Computed values

HSE06 predicts that a (11-20) slab of Pt2NiCuAl6 [No. 156] (film thickness 6.2 Å) has a work function φ of 4.73 eV.

HSE06 predicts that Mn on the Mo site (Mn_Mo) in MoRh4 [No. 12] (site fraction 1/6) has a substitution energy of -0.28 eV.

PBEsol predicts that the (11-20) surface of TaVCrC2 [R3m] (7.4 Å film) has a density of states N(E) averaged over approximately EF ± 0.2 eV of 0.754 states/eV per atom and a spin polarisation of the electronic states near the Fermi level of 7.66 %.

DD-r2SCANH predicts that a neutral He interstitial in Cd4Al6O12S [I-43m] (46-atom cell) has a computed largest energy gap near the Fermi level of 6.089 eV and a computed HOMO-LUMO gap of 6.089 eV.

HSE06 gives a (110) slab of VNiGa [No. 107] (film thickness 15.1 Å) a density of states N(E) averaged over approximately EF ± 0.2 eV of 0.574 states/eV per atom.

r2SCAN+rVV10 predicts that In on the Co site (In_Co) in CsCl-type CoSi [No. 221] (site fraction 1/16) has a density of states N(E) averaged over approximately EF ± 0.4 eV of 0.507 states/eV per atom, a spin polarisation of the electronic states near the Fermi level of -49.76 %, a total magnetization of the cell of 10.95 Bohr magnetons and a largest single-site spin moment (m_max) of 0.916 Bohr magnetons.

r2SCAN+D3(BJ)-ATM gives SrAs3 [No. 12] a density of states N(E) averaged over approximately EF ± 0.4 eV of 0.089 states/eV per atom.

r2SCAN+rVV10 predicts that Sc3AgIn2 [P-3m1] has a density of states N(E) averaged over approximately EF ± 0.4 eV of 0.733 states/eV per atom.

EAM (force field) gives the (11-20) surface of Co2AgAl [P3m1] (8.1 Å film) a surface energy of 1.37 J/m².

PBEsol predicts that CaMgAl [C2/m] has a density of states N(E) averaged over approximately EF ± 0.4 eV of 0.585 states/eV per atom.

r2SCAN predicts that Pb on the Sn site (Pb_Sn) (next to 4 Si) in ordered Sn0.375Ge0.375Si0.25 [No. 25] (site fraction 1/12) has a computed HOMO-LUMO gap of 0.000 eV.

r2SCAN gives cubic perovskite BaMoO3 a volume per atom of 13.2 A^3/atom.